Simulation summary

According to transition-state theory on optB88-vdW//r²SCAN+rVV10, aniline adsorbed on clean ruthenium (0001) surface (1.01 nm² cell) (remark: not checked against measurements) has an Arrhenius activation energy of molecular desorption at 250 °C of 2.73 eV, a log10 of the molecular desorption rate constant in s⁻¹ at 150 °C of -13.5, a log10 of the molecular desorption rate constant in s⁻¹ at 250 °C of -7.2, a log10 of the molecular desorption rate constant in s⁻¹ at 350 °C of -3.0 and a log10 of the molecular desorption rate constant in s⁻¹ at 450 °C of 0.0.
According to transition-state theory on HSE06-D3(BJ)//r²SCAN+rVV10, the reaction OH* + nPrCOOH → C4H7O2* + H2O (nPrCOOH = butanoic acid) on a-SiO2 with a surface OH coverage of 4.1 per nm² (1.45 nm² cell, gas at 10 Pa) (remark: r2SCAN+rVV10 missed its lab check on sticking probabilities; one patch of a glass that a learned potential made; the slab has a lower form) has a log10(net TOF / s⁻¹) at 150 °C, without competing reactions of -0.1, a log10(net TOF / s⁻¹) at 250 °C, without competing reactions of 0.3, a log10(net TOF / s⁻¹) at 350 °C, without competing reactions of 0.0 and a log10(net TOF / s⁻¹) at 450 °C, without competing reactions of -0.2.
At the HSE06 ΔSCF on r²SCAN+rVV10 geometries level, a surface Hf atom (bonded to 6 O, and to F of the adsorbate; 3.2 Å below the adsorbate-free surface's top heavy atom; one of 2 alike) beside intact adsorbed HfF4 on amorphous HfO2 surface at a coverage of 6.7 OH per nm² (coverage 0.84 per nm²) (remark: its lab check passed, but had no case like this; one small patch, and a learned potential made the glass; less sure for a transition metal in a compound) shows a hafnium 4f7/2 core-electron binding energy shift (ΔCEBE) from the same level in the substrate of 0.50 eV.
At the r2SCAN level, the 11 O atoms (those within 4 Å of the defect) at an O vacancy (charge +2; the missing O was bonded to 2 Ga and 1 Zn; nearest metals Zn at 2.1 Å, Ga at 2.3 Å, Ga at 2.8 Å, Zn at 3.1 Å and In at 3.1 Å) in amorphous InGaZnO_x (In/Ga/Zn molar ratio 2/1/2) (remark: not checked against measurements; a learned potential made the glass; without the cell's charged background, about 0.2 eV higher per unit of positive charge) shows an average defect-induced change in the initial-state O 1s binding energy of the same atoms of -0.01 eV.
According to rev-vdW-DF2//r²SCAN+rVV10, the reaction PH3(g) → PH2* + H* (dissociative adsorption) at the two atoms of one dimer (bare Ge and bare Ge) on bare Si(001)-2×1 capped with three atomic layers of Ge (2.36 nm² cell) (remark: r2SCAN+rVV10 missed its lab check on barriers) has a forward reaction barrier from the adsorbed state of 0.97 eV, an E_TS relative to separated reactants of 0.13 eV and an E_a,rev of 1.30 eV.
According to PBE0-D3(BJ)//ωB97X-D3(BJ), the gas-phase dissociation Ti(C5Me5)(OMe)3 → Ti(C5Me5)(OMe)2 + OCH3 (remark: not checked against measurements) has a BDE at 0 K of 3.45 eV.
According to optB88-vdW//rev-vdW-DF2, surface decomposition of SiFI3* to SiI3* + F* on the Si termination of NiSi2(111) (remark: the same calculation in rev-vdW-DF2 missed its lab check; the path may rise further; only an estimate, as no saddle converged) has a reaction barrier measured from the adsorbed reactant of 0.34 eV and a transition-state energy referenced to the vapor-phase reactant of -0.47 eV.
At the HSE06 on r²SCAN geometries level, an In atom (bonded to 5 O; 3.74 Å from the defect) at interstitial H (charge -1; as H on metal; nearest metals Ga at 1.6 Å, Zn at 2.1 Å, Ga at 3.2 Å, Zn at 3.4 Å and In at 3.7 Å) in low-density a-InGaZnO4 (ρ = 4.75 g/cm³) (remark: such values missed their lab check, which had only other elements; a learned potential made the glass; usually not the lowest form at this charge; the sign means little, as η is near 1) shows a ¹¹⁵In nuclear quadrupole coupling constant (C_Q) of 338 MHz.
At the ωB97M-V//PBE0-D3(BJ) level, the gas-phase reaction Mg(hfac)2 + H2O → Mg(OH)(hfac) + Hhfac (hfac: hexafluoroacetylacetonato) (remark: not checked against measurements) shows an enthalpy of reaction at 298 K of 157.4 kJ mol⁻¹, a Gibbs free energy of reaction at 298 K and 1 bar of 137 kJ mol⁻¹, a Gibbs free energy of reaction at 500 K and 1 bar of 120 kJ mol⁻¹ and a Gibbs free energy of reaction at 700 K and 1 bar of 103 kJ mol⁻¹.
According to ωB97M-V//r²SCAN+rVV10, the reaction Ga(OiPr)* + 2 F* → Ga vacancy + GaF2(OiPr)(g) at a top Ga atom (originally bonded to 3 F and 2 O) on (010) surface of fluorinated β-Ga2O3, 11.6 F atoms/nm² (1.37 nm² cell) (remark: not checked against measurements; the surface is metastable, as it has a lower form) has an E_des of the etch product of 5.57 eV.
At the PBEsol level, P randomly substituted for Si in Si2W (No. 139) (5.8 per 100 lattice sites, or 9% of the Si sites) shows a d_min(P–P) of 2.65 Å, a closest P···W contact of 2.54 Å, a closest P···Si contact of 2.58 Å, a d_min(W–W) of 3.13 Å, a closest W···Si contact of 2.56 Å and a d_min(Si–Si) of 2.57 Å.
According to r²SCAN+rVV10, NaCl-type Al0.67Sc0.33N with Gd substituting 16.7% of the cations (stress-free, one quasi-random Al24Sc16Gd8N48 cell) has an average effective coordination number of Al of 5.1, an average bond length of Al of 2.067 Å, an average effective coordination number of Sc of 5.7, an average bond length of Sc of 2.209 Å, an average effective coordination number of Gd of 5.7 and an average bond length of Gd of 2.339 Å.
At the scalar-relativistic CCSD(T) level, an isolated pair of neutral Te and Hf atoms (lowest electronic state found, relative to the separate atoms) (remark: not checked against measurements; lacks spin-orbit coupling, which matters here) shows a V(r = 1.1 Å) of 190.8 eV, a V(r = 1.2 Å) of 126.2 eV, a V(r = 1.3 Å) of 83.77 eV, a V(r = 1.4 Å) of 56.05 eV, a V(r = 1.5 Å) of 37.82 eV and a V(r = 1.6 Å) of 24.73 eV.
According to r²SCAN+rVV10, a lone Al atom on free-standing graphene with a six-atom hole made by deleting a single ring (where it lands, in a periodic sheet of 66 atoms) has a work function of the atom-bearing side of 4.34 eV.
According to r2SCAN, the inversion domain boundary of the type IDB* on (11-20) in BN (P63mc) (remark: not checked against measurements) has a planar fault energy of 926 mJ/m².
At the LAK on r²SCAN geometries level, heavily Mg-doped GaN (P6₃mc) at a doping level of 9.2×10²⁰ cm⁻³ (2.08% of Ga replaced) (periodic array of neutral dopants, at the undoped r2SCAN lattice, no spin-orbit coupling) (remark: not checked against measurements) shows a number of mobile holes per impurity atom of 1.
At the transition-state theory on rev-vdW-DF2//r²SCAN+rVV10 level, the reaction O-H* + Hf(NMe2)4 → O-Hf(NMe2)3* + HNMe2 (Hf(NMe2)4 = tetrakis(dimethylamido)hafnium) at a full inhibitor layer of acetic acid (bound by AcOH + OH* → C2H3O2* + H2O; 4.1 per nm²), less one molecule per cell, on a-TiO2 with a surface OH coverage of 4.1 per nm² (1.46 nm² cell, gas at 10 Pa) (remark: not checked against measurements; from a constrained structure, not a true saddle; one patch of a glass that a learned potential made; with estimated vibrations) shows a log10(net TOF / s⁻¹) at 150 °C, without competing reactions of 4.1, a log10(net TOF / s⁻¹) at 250 °C, without competing reactions of 3.3 and a log10(net TOF / s⁻¹) at 350 °C, without competing reactions of 1.9.
According to RPBE//rev-vdW-DF2, the reaction CoH(PF3)4(g) + Al(CH3)3(g) → CoAl(s) + 4 PF3(g) + C2H6(g) + CH4(g) (remark: this method missed its lab check, putting depositions too far uphill) has a ΔE_elec of reaction of -0.97 eV, a reaction free energy at 200 °C with each gas at 1 bar of -3.64 eV, a reaction free energy at 300 °C with each gas at 1 bar of -4.17 eV and a reaction free energy at 400 °C with each gas at 1 bar of -4.69 eV.
According to r²SCAN+rVV10, one W atom adsorbed on the Cu(100) slab with an applied equibiaxial tensile strain of 3% (remark: the adatom is metastable, as it's lower once it enters or rearranges the surface; functionals disagree on its spin) has a nearest-neighbor Cu distance at the lowest-energy site of 2.48 Å, a height h at the preferred adsorption site, above the top atom of the clean surface of 1.59 Å, a net Bader charge at the lowest-energy adsorption site of 0.26 e and an abs(m_s) of the adatom from Hirshfeld partitioning, lowest-energy adsorption site of 3.13 μ_B.
According to ωB97M-V//ωB97X-D3(BJ), the gas-phase ion-pair formation e⁻ + LaCp3 → LaCp2⁺ + Cp⁻ + e⁻ (remark: not checked against measurements) has a thermochemical reaction threshold ΔE(0 K) of 7.12 eV.
At the PBEsol on r²SCAN geometries level, Cu on W's site in amorphous W2N (mean over sites) (remark: not checked against measurements; a learned potential made the glass; only 2 sites gave a value; sites were chosen for an easy hop of the host's atom) shows a migration barrier into a neighboring W vacancy of 0.34 eV and an activation energy offset from tungsten self-diffusion by vacancy hopping (migration energy difference minus vacancy binding energy) of -0.76 eV.
According to ωB97X-D3(BJ), gaseous InMe2(OMe)⁻ (doublet, anion of: methoxodimethylindium) has a zero-point energy E_ZP of 2.976 eV.
At the r²SCAN-D4//ωB97X-D3(BJ) level, gaseous RuOI (name: iodooxoruthenium) (remark: not checked against measurements; a ground state's spin is unsure; lacks the spin-orbit correction) shows a VIE of 8.90 eV.
According to scalar-relativistic MP2, an isolated pair of neutral O and Ag atoms (lowest electronic state found, relative to the separate atoms) (remark: not checked against measurements) has a V(r = 1.1 Å) of 29.79 eV, a V(r = 1.2 Å) of 17.10 eV, a V(r = 1.3 Å) of 9.278 eV, a V(r = 1.4 Å) of 4.609 eV, a V(r = 1.5 Å) of 1.761 eV and a V(r = 1.6 Å) of 0.020 eV.